Crystal; System; Method; Remark; Energy relative to adsorbed B [eV]
subsurface B_i in PtSi(011) (Si termination); axis convention b < a < c, θ(B) = 1.3 nm⁻², preferred site between 2.37 and 4.73 Å deep; rev-vdW-DF2; "this method missed its lab check on pure metals; a host atom moved far off its site; reference state: metastable, as a structure with a displaced host atom lies lower"; 0.79